{"compound": "a-InZnO (In:Zn = 1:3)", "system": "O atom (bonded to 3 In and 2 Zn; to 2 In and 2 Zn without the defect; 2.93 Å from the defect) at an O vacancy (charge 0; the missing O was bonded to 1 In and 3 Zn; nearest metals Zn at 1.4 Å, Zn at 1.8 Å, In at 2.0 Å, Zn at 2.5 Å and Zn at 3.1 Å)", "method": "LAK on r²SCAN geometries", "remark": "such values missed their lab check; a learned potential made the glass; the structure isn't a minimum in HSE06", "nuclear quadrupole coupling constant C_Q of ¹⁷O [MHz]": 1.95}
{"compound": "amorphous InGaZnO4 of low density (4.75 g/cm³)", "system": "O atom (bonded to 1 Ga and 3 Zn; 3.41 Å from the defect) at interstitial H (charge -1; as H on metal; nearest metals In at 1.7 Å, Zn at 2.8 Å, Ga at 3.6 Å and Ga at 3.8 Å)", "method": "HSE06 on r²SCAN geometries", "remark": "such values missed their lab check; a learned potential made the glass; usually not the lowest form at this charge", "nuclear quadrupole coupling constant C_Q of ¹⁷O [MHz]": 3.51}
{"compound": "amorphous form of Ga2O3", "system": "O atom (bonded to 3 Ga; 2.70 Å from the defect) at an O vacancy (charge 0; the missing O was bonded to 3 Ga; nearest metals Ga at 1.4 Å, Ga at 1.6 Å, Ga at 2.1 Å, Ga at 3.0 Å and Ga at 3.4 Å)", "method": "LAK on r²SCAN geometries", "remark": "such values missed their lab check; a learned potential made the glass", "nuclear quadrupole coupling constant C_Q of ¹⁷O [MHz]": 3.92}
{"compound": "amorphous In-Ga-Zn-O (In:Ga:Zn = 1:1:4)", "system": "O atom (bonded to 2 In and 1 Zn; to 2 In and 2 Zn without the defect; 2.13 Å from the defect) at an O vacancy (charge +2; the missing O was bonded to 1 In and 3 Zn; nearest metals In at 1.6 Å, Zn at 2.5 Å, Zn at 2.5 Å, Zn at 2.7 Å and Ga at 3.0 Å)", "method": "LAK on r²SCAN geometries", "remark": "such values missed their lab check; a learned potential made the glass; the sign means little, as η is near 1", "nuclear quadrupole coupling constant C_Q of ¹⁷O [MHz]": 6.14}
{"compound": "a-InGaO (In:Ga = 1:1)", "system": "O atom (bonded to 3 In at 2.02 to 2.16 Å), quenched, defect-free, sample ID 1", "method": "LAK on r²SCAN geometries", "remark": "such values missed their lab check; a learned potential made the glass", "nuclear quadrupole coupling constant C_Q of ¹⁷O [MHz]": 5.76}
{"compound": "a-InGaO (In:Ga = 1:2)", "system": "O atom (bonded to 2 In and 1 Ga; 3.17 Å from the defect) at an O vacancy (charge 0; the missing O was bonded to 1 In and 2 Ga; nearest metals Ga at 1.4 Å, Ga at 2.0 Å, In at 2.1 Å, Ga at 3.4 Å and Ga at 3.4 Å)", "method": "HSE06 on r²SCAN geometries", "remark": "such values missed their lab check; a learned potential made the glass", "nuclear quadrupole coupling constant C_Q of ¹⁷O [MHz]": 5.32}
{"compound": "amorphous In-Ga-Zn-O (In:Ga:Zn = 1:3:2)", "system": "O atom (bonded to 1 In, 1 Ga and 1 Zn; 3.40 Å from the defect) at interstitial H (charge -1; as a hydroxyl; nearest metals Zn at 2.4 Å, Zn at 2.5 Å, Ga at 2.5 Å, Zn at 2.8 Å and In at 3.1 Å)", "method": "LAK on r²SCAN geometries", "remark": "such values missed their lab check; a learned potential made the glass; metals trap two of the electrons, and in HSE06 such forms are almost never as stable as charge +1; includes a lasting rearrangement of the glass", "nuclear quadrupole coupling constant C_Q of ¹⁷O [MHz]": 5.07}
{"compound": "amorphous In-Ga-Zn-O (In:Ga:Zn = 4:2:3)", "system": "O atom (neighbours Ga at 1.94 Å (which has 4 O), In at 2.14 Å (5 O), In at 2.16 Å (6 O), In at 2.25 Å (6 O); 3.78 Å from the defect) at interstitial H (charge -1; as H on metal; nearest metals In at 1.9 Å, Ga at 2.0 Å, Ga at 2.1 Å, Ga at 2.8 Å and Zn at 3.4 Å)", "method": "r²SCAN", "remark": "such values missed their lab check; a learned potential made the glass; usually not the lowest form at this charge", "nuclear quadrupole coupling constant C_Q of ¹⁷O [MHz]": 3.59, "EFG asymmetry parameter η": 0.20}